Simulation summary

Within HISS, a (100) film of Zr3Ta2C5 (about 14 Å thick ({211} on the underlying cubic axes), with Cr for the outermost Ta) is found to have a DOS within ~0.2 eV of EF of 0.189 states/eV per atom, a degree of spin polarisation around EF of 33.29 % and a max. atomic spin moment ms of 2.512 μB. Within PBEsol, BaCoSi in P4/nmm is found to have a DOS within ~0.2 eV of EF of 0.719 states/eV per atom, a degree of spin polarisation around EF of -9.19 %, an isotropic shear modulus μ (Hill approximation) of 17.33 GPa, a VRH Young's modulus of 43.37 GPa, an elastic stiffness c11 of 96.23 GPa and an elastic stiffness c12 of 19.62 GPa. CoFe₂Mn(112̄0) in P6̄m2 (6.1 Å film) was studied in r²SCAN, where its DOS within ~0.2 eV of EF equals 0.731 states/eV per atom, its degree of spin polarisation around EF equals -59.57 % and its max. atomic spin moment ms equals 4.205 μB. Within r2SCAN+SOC, Ga₂Mg in I4/mmm is found to have a DOS within ~0.2 eV of EF of 0.359 states/eV per atom and an average electron speed at the Fermi level of 11.99 10⁵ m/s. Within PBEsol, HfPt2Au in P4/mmm is found to have a DOS within ~0.2 eV of EF of 0.263 states/eV per atom, an average electron speed at the Fermi level of 7.395 10⁵ m/s, an isotropic shear modulus μ (Hill approximation) of 73.57 GPa, a VRH Young's modulus of 198.2 GPa, an elastic stiffness c11 of 263.7 GPa and an elastic stiffness c12 of 217.9 GPa. Within PBEsol, HfN₂Sc(110) in P4/mmm (6.7 Å film) is found to have a DOS within ~0.2 eV of EF of 0.213 states/eV per atom. AlHf₂(100) in I4/mcm (6.8 Å film) was studied in r²SCAN, where its DOS within ~0.2 eV of EF equals 0.732 states/eV per atom. Within HSE12s, BaPt₂Zn₂(100) in I4/mmm (10.8 Å film) (remark: doubtful) is found to have a DOS within ~0.2 eV of EF of 0.236 states/eV per atom. HfO₄W(100) in P4/nmm (5.3 Å film) was studied in PBEsol (remark: doubtful: the cells may differ in a second way, such as a distortion that only some of them made, so their differences needn't come from the stated change), where its DOS within ~0.2 eV of EF equals 0.577 states/eV per atom. MgMnSi(100) in P4/nmm (3.8 Å film) was studied in HSEsol, where its DOS within ~0.2 eV of EF equals 0.279 states/eV per atom and its degree of spin polarisation around EF equals 41.26 %. The (001) surface of Ni4CuSe8 in F-43m (9.9 Å film) was studied in LDA, where its DOS within ~0.2 eV of EF equals 0.570 states/eV per atom. Within HSE06, AlCoTi in I4mm is found to have a DOS within ~0.2 eV of EF of 0.599 states/eV per atom and an average electron speed at the Fermi level of 2.934 10⁵ m/s. The (010) surface of HfZr2Cr2N5 in C2/m (8.9 Å film) was studied in HSE06, where its DOS within ~0.2 eV of EF equals 0.163 states/eV per atom, its degree of spin polarisation around EF equals -8.09 % and its max. atomic spin moment ms equals 3.114 μB. Within HSE03+SOC, AlMgPt₂(100) in I4/mmm (10.2 Å film) is found to have a DOS within ~0.2 eV of EF of 0.348 states/eV per atom. Within HSE06, GaMg in P6̄m2 is found to have a DOS within ~0.2 eV of EF of 0.328 states/eV per atom and an average electron speed at the Fermi level of 13.27 10⁵ m/s. AuIn₂Pd₈(001) in Immm (12.0 Å film) was studied in MGGAC, where its DOS within ~0.2 eV of EF equals 0.653 states/eV per atom.